DFT results

| Crystal | System | Method | Remark | Optical (vertical) transition level ε_opt(-2→-1) with respect to the valence band maximum of amorphous La2O3 [eV] | Reorganization energy in the final charge state, q = -2 → -1 [eV] | ΔQ (-1/-2) [amu^½ Å] |
|---|---|---|---|---|---|---|
| O vacancy near the amorphous La2O3/amorphous SiO2 interface | 4.6 Å into the amorphous SiO2 from interface 2, at a site bonded to 2 Si | HSE06 | one site in one model; a metastable level; this method missed its lab check; includes rebonding | 2.62 | 1.81 | 7.5 |